First-principles data

With HSE06, we obtain for the (110) surface of MgZrPd2 (Fm-3m) (9.2 Å film) a WF of 3.88 eV.